SrPd2In (#194) (+1% [11-20] uniaxial strain) was studied in r2SCAN-L, where its electronic DOS in a window of about ±0.2 eV centered on the Fermi energy equals 0.480 states/eV per atom.
α-NbPd3 (+1.8% shear, axes [110] and [001]) was studied in vdW-DF3-opt1, where its electronic DOS in a window of about ±0.2 eV centered on the Fermi energy equals 0.483 states/eV per atom, its mean Fermi speed equals 4.518 10⁵ m/s, its strain energy Es equals 1.798 meV/atom and its shearing stress equals 2.120 GPa.
Sn2PbSi (#5) was studied in LDA, where its electronic DOS in a window of about ±0.2 eV centered on the Fermi energy equals 0.043 states/eV per atom, its G_VRH equals 29.84 GPa, its Hill Young's modulus EH equals 74.73 GPa, its Poisson's ratio νH in the Hill approximation equals 0.252, its polycrystalline P-wave velocity equals 3.711 km/s and its transverse wave speed cT in a polycrystalline solid equals 2.135 km/s.
Zr3SeTe5 (P3m1) (-1.6% biaxial strain in the (0001) plane) was studied in r2SCAN+rVV10, where its electronic DOS in a window of about ±0.2 eV centered on the Fermi energy equals 0.239 states/eV per atom.
Within LDA, Ga3In2N4Sb (#8) is found to have an electronic DOS in a window of about ±0.2 eV centered on the Fermi energy of 0.118 states/eV per atom.
V2TaSn (#63) ((001) biaxial strain, ε = -1.5%) was studied in BEEF-vdW, where its electronic DOS in a window of about ±0.2 eV centered on the Fermi energy equals 0.932 states/eV per atom, its strain energy Es equals 7.286 meV/atom and its mean biaxial stress (tension positive) equals -4.504 GPa.
NiSi2 (nickel disilicide) (#225) (biaxially strained by -2.25% in the (110) plane, cell otherwise fixed) was studied in HISS, where its electronic DOS in a window of about ±0.2 eV centered on the Fermi energy equals 0.213 states/eV per atom, its mean Fermi speed equals 7.225 10⁵ m/s, its strain energy Es equals 15.69 meV/atom and its mean biaxial stress (tension positive) equals -9.844 GPa.
PtCoSi (#216) (at the lattice parameters of PtPdSi) was studied in PBEsol+SOC, where its electronic DOS in a window of about ±0.2 eV centered on the Fermi energy equals 0.702 states/eV per atom and its highest spin magnetic moment among all atomic sites equals 0.001 μ_B.
Within PBEsol, MoCo8 (#139) is found to have an electronic DOS in a window of about ±0.2 eV centered on the Fermi energy of 1.255 states/eV per atom, a spin polarization ratio near the Fermi energy of -52.68 %, a G_VRH of 122.3 GPa, a Hill Young's modulus EH of 315.4 GPa, an elastic constant C11 of 443.5 GPa and an elastic constant C12 of 95.37 GPa.
SrAg2Si2 (#139) (at the lattice parameters of SrAg2Zn2) was studied in WC, where its electronic DOS in a window of about ±0.2 eV centered on the Fermi energy equals 0.378 states/eV per atom.
Within PBEsol+SOC, AlRhH6 (#166) is found to have an electronic DOS in a window of about ±0.2 eV centered on the Fermi energy of 0.151 states/eV per atom.
Within HSE06, Ba3La (#65) is found to have an electronic DOS in a window of about ±0.2 eV centered on the Fermi energy of 1.060 states/eV per atom, a G_VRH of 7.22 GPa, a Hill Young's modulus EH of 17.91 GPa, a Poisson's ratio νH in the Hill approximation of 0.240, a polycrystalline P-wave velocity of 2.291 km/s and a transverse wave speed cT in a polycrystalline solid of 1.340 km/s.